Ge2SbAsTe5 (P3m1) by optB88-vdW => average volume per atom 30 Å³ per atom
CdZn5S4Se2 (P3m1), -0.8% uniaxial strain along [1-100] by MACE-MPA-0+D3(BJ) (machine-learned potential) => average volume per atom 21 Å³ per atom